{"compound": "La₂Pt₄B", "space_group": "P2₁/m, No. 11", "method": "r²SCAN", "D(E_F) with spin-orbit interaction [per eV per atom]": 0.36, "cohesive energy with SOC [eV atom⁻¹]": 5.95}
{"compound": "ZnMn₃O₇", "space_group": "R3̄, No. 148", "method": "r2SCAN+U+rVV10", "density of states effective mass for electrons [m0]": 3.0, "effective density of states in the conduction band at room temperature [cm^-3]": 1.3e+20, "energy difference from the first conduction band to the next with the same spin [eV]": 0.04, "E_CBM(opposite spin) − E_CBM [eV]": 0.59, "hole mass [m0]": 7.4, "valence band DOS mass [m0]": 7.5}
{"compound": "K2Be3Mn2F12", "space_group": "P213", "method": "HSE", "computed band gap [eV]": 5.77}
{"compound": "Mg2IrB6", "space_group": "Pbam", "method": "r²SCAN", "Ir 5d electron count per atom (filled states)": 7.7, "barycentre of the filled part of the Ir 5d band referenced to the Fermi energy [eV]": -4.41, "B 2p electron count per atom (filled states)": 2.8, "barycentre of the filled part of the B 2p band referenced to the Fermi energy [eV]": -4.75}
{"compound": "Mn₅Si₂O₁₀", "space_group": "P2₁/c, No. 14", "method": "r2SCAN+U", "zz component of the Si electric-field-gradient tensor in its principal axis system [×10²¹ V/m²]": -1.23, "asymmetry parameter of the electric field gradient at Si": 0.27}
{"compound": "RbZnIF₂", "space_group": "Cmcm, No. 63", "method": "r2SCAN+rVV10", "energy separation between the two highest valence bands [eV]": 0.00}
{"compound": "RbFe2Cl6", "space_group": "C2", "method": "HSE", "computed direct band gap [eV]": 1.83}
{"compound": "C₂₅H₂₄AgN₈O₃P", "space_group": "P1, No. 1", "method": "r2SCAN+rVV10", "electron effective mass m_e* at 6° to [11̄0] [m0]": 6.8, "electron effective mass m_e* at 9° to [110] [m0]": 18}
{"compound": "Mg₆ZnVO₈", "space_group": "P4/mmm, No. 123", "method": "HSE", "max. abs. magnetic moment per V atom (within atomic spheres) [μB]": 2.20}
{"compound": "CaYbI₄", "space_group": "C2/m, No. 12", "method": "r2SCAN+rVV10", "electron band mass [m0]": 0.66}
{"compound": "PtCu₅Au₄", "space_group": "P4/mmm, No. 123", "method": "r²SCAN", "Pt 5d electron count per atom (filled states)": 9.2, "barycentre of the filled part of the Pt 5d band referenced to the Fermi energy [eV]": -3.05, "Cu 3d electron count per atom (filled states)": 9.8, "barycentre of the filled part of the Cu 3d band referenced to the Fermi energy [eV]": -2.50, "Au 5d electron count per atom (filled states)": 9.7, "barycentre of the filled part of the Au 5d band referenced to the Fermi energy [eV]": -4.87}
{"compound": "TlNiInF₆", "space_group": "P312, No. 149", "method": "r2SCAN+U", "mean Bader charge on thallium atoms [e]": 0.93, "mean Bader charge on nickel atoms [e]": 1.49, "mean Bader charge on indium atoms [e]": 2.18, "mean Bader charge on fluorine atoms [e]": -0.77}
{"compound": "AgNO₃", "space_group": "R3̄c, No. 167", "method": "r2SCAN shifted to the HSE06 gap", "n(0)": 1.86, "clamped-ion dielectric permittivity ε(∞)": 3.45, "index of refraction n for 589 nm light": 1.93, "long-wavelength refractive-index anisotropy": 0.382, "birefringence Δn at 589 nm": 0.438, "Abbe number": 16, "lab value": "AgNO3 (Pbca): refractive index 1.744 (293 K)"}
{"compound": "Y₃Ni₂RhIn₃", "space_group": "P6̄2m, No. 189", "method": "r²SCAN", "Y 4d electron count per atom (filled states)": 2.1, "barycentre of the filled part of the Y 4d band referenced to the Fermi energy [eV]": -2.08, "Ni 3d electron count per atom (filled states)": 8.9, "barycentre of the filled part of the Ni 3d band referenced to the Fermi energy [eV]": -1.62, "Rh 4d electron count per atom (filled states)": 8.5, "barycentre of the filled part of the Rh 4d band referenced to the Fermi energy [eV]": -2.22}
{"compound": "CsK₂PuO₅", "space_group": "Immm, No. 71", "method": "r2SCAN+U", "magnetization M [μ_B/atom]": 0.00}
{"compound": "Co₂Ni₃", "space_group": "Fdd2, No. 43", "method": "r²SCAN", "⟨V_Bader⟩(Co) [Å3]": 10.5, "⟨V_Bader⟩(Ni) [Å3]": 10.9}
{"compound": "Ba₂La₄Ti₅O₁₈", "space_group": "R3m, No. 160", "method": "r²SCAN", "⟨V_Bader⟩(Ba) [Å3]": 19.6, "⟨V_Bader⟩(La) [Å3]": 17.9, "⟨V_Bader⟩(Ti) [Å3]": 6.8, "⟨V_Bader⟩(O) [Å3]": 12.0}
{"compound": "LiPbP", "space_group": "R3̄m, No. 166", "method": "r2SCAN+rVV10", "⟨V_Bader⟩(Li) [Å3]": 3.7, "⟨V_Bader⟩(Pb) [Å3]": 30.1, "⟨V_Bader⟩(P) [Å3]": 34.3}
{"compound": "Ba3Mn2S6", "space_group": "I4/mmm", "method": "r2SCAN+rVV10", "shear elastic modulus [GPa]": 23.8, "Young modulus [GPa]": 62.5, "Poisson coefficient": 0.31, "density ρ [g/cm3]": 4.29, "bulk modulus −V(∂P/∂V) [GPa]": 54.7, "universal elastic anisotropy (A_U)": 0.19}
{"compound": "TaIrCuAl", "space_group": "F-43m", "method": "r²SCAN", "energy above the convex hull [meV/atom]": 45, "cohesive energy (E_coh) [eV atom⁻¹]": 6.19, "density ρ [g/cm3]": 13.22, "ΔH_f (incl. SOC) [eV atom⁻¹]": -0.555}
{"compound": "H₂Si₂O₃", "space_group": "R3̄, No. 148", "method": "r2SCAN+rVV10", "dE_g/dP [meV/GPa]": -84.7, "computed derivative of the band gap with respect to ln V [eV]": 1.14, "computed logarithmic volume derivative of the minimum direct bandgap [eV]": 0.67, "bulk modulus −V(∂P/∂V) [GPa]": 13.5}
{"compound": "Li₈NbO₆", "space_group": "P1̄, No. 2", "method": "r²SCAN", "mean Bader charge on lithium atoms [e]": 0.88, "mean Bader charge on niobium atoms [e]": 2.39, "mean Bader charge on oxygen atoms [e]": -1.57}
{"compound": "TmFe4Ge2", "space_group": "Pnnm", "method": "r²SCAN", "μ_Tm (excl. 4f moments) [μB]": -0.10, "μ_Ge (excl. 4f moments) [μB]": -0.05}
{"compound": "Ga(OH)₃", "space_group": "R3̄, No. 148", "method": "r²SCAN", "mean Bader charge on gallium atoms [e]": 2.05, "mean Bader charge on oxygen atoms [e]": -1.30, "mean Bader charge on hydrogen atoms [e]": 0.62}
{"compound": "CaMnPdAs₂", "space_group": "I4̄m2, No. 119", "method": "r²SCAN", "bare plasma frequency ω_pl [eV]": 3.62, "RMS Fermi velocity [×10⁵ m/s]": 4.58, "resistivity–mean free path product (ρλ) [×10⁻¹⁶ Ω m²]": 19.7, "ω_p,min [eV]": 3.45, "maximum plasma energy ħω_p [eV]": 3.93, "resistivity–mean free path product along the best axis [×10⁻¹⁶ Ω m²]": 16.5}
{"compound": "Sn(PO₄)F", "space_group": "Pnma, No. 62", "method": "r²SCAN", "electron band mass [m0]": 0.48}
{"compound": "BaIr₂GeP", "space_group": "I4mm, No. 107", "method": "r²SCAN", "volume-normalized absorption cross section of a small nanosphere in water (400–700 nm) [μm²/μm³]": 16, "volume-normalized absorption cross section of a small nanosphere in water (700–1350 nm) [μm²/μm³]": 5.2}
{"compound": "Hf₃ZrAl₂", "space_group": "Fmm2, No. 42", "method": "r²SCAN", "volume per atom [Å³ per atom]": 20.4}
{"compound": "LaMgPd4", "space_group": "F-43m", "method": "r²SCAN", "density of states at the Fermi energy [per eV per atom]": 0.45}
{"compound": "BaIn2Se4", "space_group": "Fddd", "method": "r2SCAN+rVV10", "electron mass parallel to the a-axis [m0]": 0.17, "effective electron mass in the c direction [m0]": 0.35, "electron effective mass m_e* along the b direction [m0]": 0.36}
{"compound": "CoNi₂", "space_group": "C2/m, No. 12", "method": "r²SCAN", "PDOS(E_F) of cobalt 3d orbitals per eV per atom of Co": 0.80, "PDOS(E_F) of nickel 3d orbitals per eV per atom of Ni": 0.70}
{"compound": "VFe₂Pd₈", "space_group": "C2/m, No. 12", "method": "r²SCAN", "saturation magnetisation μ_0M_s [T]": 0.43, "Fermi-level spin polarization [%]": -59}